Computed values

Formula	Symmetry	Theory	Result
Mn2Co3Ga	No. 65	r2SCAN	unscreened plasma frequency 2.35 eV; √⟨v_F²⟩ 2.52 ×10⁵ m/s; product of electrical resistivity ρ and carrier mean free path λ 25.0 ×10⁻¹⁶ Ω m²; lowest plasma frequency ω_p 0.50 eV; ω_p,max 2.92 eV; electrical resistivity times electron mean free path (ρ·λ) for transport along the best axis 17.0 ×10⁻¹⁶ Ω m²
K2MgRh2O6	R-3	r2SCAN	unscreened plasma frequency 0.45 eV; √⟨v_F²⟩ 0.52 ×10⁵ m/s; product of electrical resistivity ρ and carrier mean free path λ 144 ×10⁻¹⁶ Ω m²; lowest plasma frequency ω_p 0.13 eV; ω_p,max 0.55 eV; electrical resistivity times electron mean free path (ρ·λ) for transport along the best axis 101 ×10⁻¹⁶ Ω m²
FeCo4Ir	No. 123	r2SCAN	unscreened plasma frequency 6.23 eV; √⟨v_F²⟩ 5.15 ×10⁵ m/s; product of electrical resistivity ρ and carrier mean free path λ 8.09 ×10⁻¹⁶ Ω m²; lowest plasma frequency ω_p 5.93 eV; ω_p,max 6.38 eV; electrical resistivity times electron mean free path (ρ·λ) for transport along the best axis 6.86 ×10⁻¹⁶ Ω m²
LaMgAgAl	F-43m	r2SCAN	unscreened plasma frequency 4.71 eV; √⟨v_F²⟩ 7.13 ×10⁵ m/s; product of electrical resistivity ρ and carrier mean free path λ 15.9 ×10⁻¹⁶ Ω m²
YFeCo2	No. 166	r2SCAN	unscreened plasma frequency 3.02 eV; √⟨v_F²⟩ 2.89 ×10⁵ m/s; product of electrical resistivity ρ and carrier mean free path λ 18.2 ×10⁻¹⁶ Ω m²; lowest plasma frequency ω_p 2.76 eV; ω_p,max 3.14 eV; electrical resistivity times electron mean free path (ρ·λ) for transport along the best axis 17.5 ×10⁻¹⁶ Ω m²
Cr2Se3	No. 163	r2SCAN	unscreened plasma frequency 0.64 eV; √⟨v_F²⟩ 2.97 ×10⁵ m/s; product of electrical resistivity ρ and carrier mean free path λ 388 ×10⁻¹⁶ Ω m²; lowest plasma frequency ω_p 0.42 eV; ω_p,max 0.94 eV; electrical resistivity times electron mean free path (ρ·λ) for transport along the best axis 192 ×10⁻¹⁶ Ω m²
K3MnPu2Se6	No. 12	r2SCAN+rVV10	unscreened plasma frequency 0.41 eV; √⟨v_F²⟩ 0.91 ×10⁵ m/s; product of electrical resistivity ρ and carrier mean free path λ 301 ×10⁻¹⁶ Ω m²; lowest plasma frequency ω_p 0.10 eV; ω_p,max 0.63 eV; electrical resistivity times electron mean free path (ρ·λ) for transport along the best axis 135 ×10⁻¹⁶ Ω m²
BaRhP	Cmce	r2SCAN	unscreened plasma frequency 2.29 eV; √⟨v_F²⟩ 2.45 ×10⁵ m/s; product of electrical resistivity ρ and carrier mean free path λ 26.8 ×10⁻¹⁶ Ω m²; lowest plasma frequency ω_p 1.65 eV; ω_p,max 2.59 eV; electrical resistivity times electron mean free path (ρ·λ) for transport along the best axis 22.7 ×10⁻¹⁶ Ω m²
Sc5CoGa2	No. 55	r2SCAN	unscreened plasma frequency 1.45 eV; √⟨v_F²⟩ 1.97 ×10⁵ m/s; product of electrical resistivity ρ and carrier mean free path λ 50.4 ×10⁻¹⁶ Ω m²; lowest plasma frequency ω_p 1.31 eV; ω_p,max 1.64 eV; electrical resistivity times electron mean free path (ρ·λ) for transport along the best axis 42.0 ×10⁻¹⁶ Ω m²
LaMg5	P6/mmm	r2SCAN	unscreened plasma frequency 3.50 eV; √⟨v_F²⟩ 4.87 ×10⁵ m/s; product of electrical resistivity ρ and carrier mean free path λ 20.9 ×10⁻¹⁶ Ω m²; lowest plasma frequency ω_p 3.10 eV; ω_p,max 4.18 eV; electrical resistivity times electron mean free path (ρ·λ) for transport along the best axis 14.6 ×10⁻¹⁶ Ω m²
Ti2Fe2Rh2InGa	No. 115	r2SCAN	unscreened plasma frequency 2.79 eV; √⟨v_F²⟩ 3.39 ×10⁵ m/s; product of electrical resistivity ρ and carrier mean free path λ 23.5 ×10⁻¹⁶ Ω m²; lowest plasma frequency ω_p 2.70 eV; ω_p,max 2.96 eV; electrical resistivity times electron mean free path (ρ·λ) for transport along the best axis 21.5 ×10⁻¹⁶ Ω m²
Mg4Rh2PdAg	No. 166	r2SCAN	unscreened plasma frequency 5.52 eV; √⟨v_F²⟩ 8.62 ×10⁵ m/s; product of electrical resistivity ρ and carrier mean free path λ 15.0 ×10⁻¹⁶ Ω m²; lowest plasma frequency ω_p 5.51 eV; ω_p,max 5.53 eV; electrical resistivity times electron mean free path (ρ·λ) for transport along the best axis 14.9 ×10⁻¹⁶ Ω m²